Simulation summary

Calculations on a 2D form of 2H-VSe2 in No. 194 (3-layer) with rVV10 yield a magnetic moment of 0.32 μB/atom. With r2SCAN-L, we obtain for a (001)-oriented NbNiGe surface in No. 139 (19.3-Å-thick slab) (remark: doubtful: it includes the strain energy of another functional's geometry) a surface energy of 1.83 J/m2.